dielectric-dependent PBE0 predicts that amorphous Sn0.6Ta0.4O2.2 on 4H-SiC (remark: a learned potential made the glass) has a theoretical band gap of the dielectric of 4.433 eV. r²SCAN+rVV10 gives cubic ZrRu (110) covered by cubic CoSi2 (111) a work of separation W_sep of 4.08 J m⁻², a closest atomic contact across the interface of 2.33 angstrom and a work function difference (CoSi2 minus ZrRu) of 0.92 eV. r²SCAN+rVV10 predicts that cubic MgSe2 (100) covered by GaSe (0001) [P-6m2] has a work of separation W_sep of 0.22 J m⁻², a closest atomic contact across the interface of 3.34 angstrom and an interface dipole barrier of -0.12 eV. r²SCAN+rVV10 predicts that P63/mmc NiAs(10-11) on C2/m In2Ge2O7(111) (remark: this method failed a lab check: work of separation) has a work of separation W_sep of 1.28 J m⁻². r²SCAN+rVV10 with HSE06 band edges gives a film of cubic Nb3Sn (110) on rhombohedral LaAlO3 (11-20) (remark: this method failed a lab check: a barrier's change between two metals on one substrate) an n-type SBH of 1.02 eV and a p-type SBH of 4.23 eV. r²SCAN+rVV10 with HSE06 band edges predicts that monolayer MoSSe (Se side down) on Ru(11-20) (remark: this method failed a lab check: a barrier's change between two contacts, against spectra) has an n-type SBH of 1.039 eV and a p-type SBH of 0.908 eV. r²SCAN+rVV10 with HSE06 band edges predicts that R-3m YOF(0001) on P-3m1 SrZn2As2(0001) has a VBO (YOF relative to SrZn2As2) of -3.50 eV and a CBO (YOF relative to SrZn2As2) of 2.07 eV. r2SCAN predicts that WRh3 on AlN(000-1) has a specific interface energy γi of 2.48 J m⁻².